Within r2SCAN, the oxygen vacancy with added NH near the interface of orthorhombic Hf₀.₅Zr₀.₅O₂(100) on amorphous SiO₂ (0.3 Å deep in the o-phase Hf₀.₅Zr₀.₅O₂, relative to interface 1) (remark: one site in one model; this method missed its lab check) is found to have a bond length N-H (q = 0) of 1.022 Å, a harmonic N-H stretching-mode wavenumber (q = 0) of 3407 1/cm, an anharmonic ν̃(N–H) stretch, charge state 0 of 3255 1/cm, a harmonic N–²H stretching frequency, charge state 0 of 2490 1/cm and an anharmonic N-D stretching frequency, charge state 0 of 2408 1/cm.